Simulation summary

| formula | space group | theory | bulk modulus [GPa] |
|---|---|---|---|
| HfTiSe2Te2 | P3m1 | HSE06+D3(BJ) | 39 |